crystal; space group; system; theory; remark; substitutional energy [eV]
YRh2Zn3; P6/mmm; Al substituting for Zn, 1 in 18; HSE06; -; -0.9
hexagonal Cu2Pt3Ba; #191; Rb_Ba center, 1/6 substitution; optPBE-vdW; doubtful: it includes the strain energy of another functional's geometry; 2.6
tetragonal Al2InSc5; #140; Ti_Sc center (6-fold site), 1/20 substitution; r2SCAN; -; 0.6
tetragonal AlRu4Ta3; #123; Zn_Al center, 1/4 substitution; r2SCAN; -; 1.1
NbRhNi4; F-43m; Pd substituting for Rh, 1 in 4; PET-OMat-S (machine-learned potential); -; -0.2
zinc silicate-V; #74; Cu_Zn center (site 2 of 3), 1/8 substitution; r2SCAN; -; 2.1
Zr2Pd2InSb; I-42d; Co substituting for Pd, 1 in 8; HSE06; doubtful: it includes the strain energy of another functional's geometry; 1.8
AgCNS; Pnnm; Cd substituting for Ag, 1 in 8; PET-OMat-S (machine-learned potential); -; -0.5
orthorhombic TaZrN3; #62; Hf_Ta center, 1/8 substitution; r2SCAN+D3(BJ)-ATM; doubtful: it includes the strain energy of another functional's geometry; 0.0
AgAlSe2; P42/m; Cd substituting for Al, 1 in 8; r2SCAN; -; 2.3
ScNi9Ge2; P4/mmm; Si substituting for Ge, 1 in 8; optPBE-vdW; doubtful: it includes the strain energy of another functional's geometry; -0.5
tetragonal ZnAuTi4; #123; Zr_Ti center (next to 8 Ti and 4 Zn), 1/16 substitution; HSE06; -; 0.2